Computed values

r2SCAN meta-GGA gives TiVGe2Si2 (space group P2) (2 + 2 superlattice) a formation energy per atom of -0.3 eV per atom.